Calculated properties

Crystal & System & Theory & Remark & Result \\
\hline
unsupported 3-cation-layer ZrO2 (010) slab cleaved from the monoclinic P21/c phase & unpassivated & r2SCAN+rVV10 & not checked against measurements; it may have no barrier to the lower form; only metastable & mean cation–O bond length for 2-coordinate O at the surface 1.97 angstrom; average Bader charge on surface O atoms bonded to 2 cations -1.21 e; mean cation–O bond length for 3-coordinate O at the surface 2.16 angstrom; average Bader charge on surface O atoms bonded to 3 cations -1.37 e \\
unsupported 3-cation-layer Hf0.5Zr0.5O2 (110) slab cleaved from the monoclinic P21/c phase & alternating Hf and Zr planes, bare surfaces & r2SCAN+rVV10 & not checked against measurements; it may have no barrier to the lower form; only metastable & avg. O bond length (O CN = 2, lower-E_vac side) 2.02 angstrom; average Bader charge of 2-fold cation-coordinated oxygen at the lower-vacuum-level surface -1.26 e; avg. O bond length (O CN = 3, lower-E_vac side) 2.19 angstrom; average Bader charge of 3-fold cation-coordinated oxygen at the lower-vacuum-level surface -1.35 e \\
a free-standing (001) film of 2 cation layers cut from tetragonal (P42/nmc) HfO2 & indexed on a 3.6 × 3.6 × 5.2 Å cell, in-plane lattice relaxed, with areas as cut, bare, held to its symmetry & r2SCAN+rVV10 & not checked against measurements; keeps its phase only while its symmetry is held & mean cation–O bond length for 2-coordinate O at the surface 1.95 angstrom; average Bader charge on surface O atoms bonded to 2 cations -1.22 e; mean cation–O bond length for 4-coordinate O at the surface 2.21 angstrom; average Bader charge on surface O atoms bonded to 4 cations -1.37 e \\